According to HSE, O on C's site next to Ti on Si's site in 4H-SiC (P63mc) (4H polytype, charge -1, spin 1/2, on the hexagonal site of C and the quasi-cubic site of Si, about Cs symmetry, nucleus: Ti with 1 O at 2.04 Å, 3 C at 2.07 to 2.30 Å and 1 Si at 2.61 Å, part of the defect and with the most spin) (remark: transition-metal guests' couplings missed their lab check; the orbital term is left out, and may be large) has a ⁴⁷Ti anisotropic hyperfine coupling b (A∥ = a + 2b) of 12.5 MHz.
At the PBEsol on HSE06 geometries level, a Mg substitutional on In neighboring a Ti substitutional on In in bixbyite indium sesquioxide (Ia$\bar{3}$) (charge +1, spin 1/2, on the In site with 6 O at a mean 2.18 Å and the In site with 6 O at a mean 2.19 Å, about C1 symmetry, nucleus: Ti with 6 O at 1.93 to 2.06 Å, part of the defect, 1.93 Å from the atom with the most spin) (remark: transition-metal guests' couplings missed their lab check; a lower, rearranged state exists; the orbital term is left out, and may be large) shows a ⁴⁷Ti anisotropic hyperfine coupling b (A∥ = a + 2b) of 0.01 MHz.
At the HSE level, a Ti substitutional on Hf neighboring an Y substitutional on Zr in ordered Hf$_{0.5}$Zr$_{0.5}$O$_2$ (Pc) (polar orthorhombic phase, Hf and Zr in alternate (001) planes, charge 0, spin 1/2, about C1 symmetry, nucleus: Ti with 7 O at 1.93 to 2.29 Å, part of the defect, 2.03 Å from the atom with the most spin) (remark: transition-metal guests' couplings missed their lab check; a lower, rearranged state exists; the orbital term is left out, and may be large) shows a ⁴⁷Ti anisotropic hyperfine coupling b (A∥ = a + 2b) of -0.32 MHz.
At the r2SCAN on HSE06 geometries level, Ba on Hf's site next to Ti on Hf's site in monoclinic HfO2 (P21/c) (charge -3, spin 1/2, about C1 symmetry, nucleus: Ti with 6 O at 1.83 to 2.24 Å, part of the defect and with the most spin) (remark: transition-metal guests' couplings missed their lab check; the orbital term is left out, and may be large; in a test radical the isotropic part was over 25% off the all-electron value) shows a ⁴⁷Ti anisotropic hyperfine coupling b (A∥ = a + 2b) of 16.2 MHz.
At the r2SCAN on HSE06 geometries level, a W substitutional on Ti in rutile (titania) (charge 0, spin 1, about Cs symmetry, nucleus: Ti with 6 O at 1.99 to 2.06 Å, with the most spin) (remark: hardly checked against measurements for such a metal; the orbital term is left out, and may be large; in a test radical the isotropic part was over 25% off the all-electron value) shows a ⁴⁷Ti anisotropic hyperfine coupling b (A∥ = a + 2b) of 4.43 MHz.
According to r2SCAN on HSE06 geometries, a Ti substitutional on Ga in zinc-blende gallium(III) phosphide (charge -1, spin 1, about Td symmetry, nucleus: Ti with 4 P at 2.45 Å, part of the defect and with the most spin) (remark: transition-metal guests' couplings missed their lab check; the orbital term is left out, and may be large; in a test radical the isotropic part was over 25% off the all-electron value) has a ⁴⁷Ti anisotropic hyperfine coupling b (A∥ = a + 2b) of 0.00 MHz.
At the r2SCAN on HSE06 geometries level, Si on Al's site next to Ti on Al's site in wurtzite AlN (P63mc) (charge -1, spin 3/2, about C1 symmetry, nucleus: Ti with 4 N at 2.07 to 2.24 Å, part of the defect and with the most spin) (remark: transition-metal guests' couplings missed their lab check; the orbital term is left out, and may be large; in a test radical the isotropic part was over 25% off the all-electron value) shows a ⁴⁷Ti anisotropic hyperfine coupling b (A∥ = a + 2b) of -1.68 MHz.
According to DD-PBE0 on HSE06 geometries, a C substitutional on O neighboring a Ti substitutional on Ga in monoclinic gallia (charge 0, spin 1/2, on the Ga site with 6 O at a mean 2.00 Å and the O site with 3 Ga at a mean 1.87 Å, about Cs symmetry, nucleus: Ti with 1 C at 1.91 Å and 5 O at 1.92 to 2.15 Å, part of the defect, 1.91 Å from the atom with the most spin) (remark: transition-metal guests' couplings missed their lab check; this charge is never the stable one; the orbital term is left out, and may be large) has a ⁴⁷Ti anisotropic hyperfine coupling b (A∥ = a + 2b) of 2.66 MHz.
According to HSE, a P substitutional on Si neighboring a Ti substitutional on Hf in hafnium orthosilicate (I4$_1$/amd) (charge -2, spin 1/2, about C1 symmetry, nucleus: Ti with 7 O at 2.05 to 2.55 Å, part of the defect and with the most spin) (remark: transition-metal guests' couplings missed their lab check; the orbital term is left out, and may be large) has a ⁴⁷Ti anisotropic hyperfine coupling b (A∥ = a + 2b) of 18.4 MHz.
At the r2SCAN on HSE06 geometries level, Ti at a substitutional site in carbon (Fd$\bar{3}$m) (charge +1, spin 1/2, about C1 symmetry, nucleus: Ti with 12 C at 1.81 to 2.61 Å, part of the defect and with the most spin) (remark: transition-metal guests' couplings missed their lab check; the orbital term is left out, and may be large; in a test radical the isotropic part was over 25% off the all-electron value) shows a ⁴⁷Ti anisotropic hyperfine coupling b (A∥ = a + 2b) of -4.60 MHz.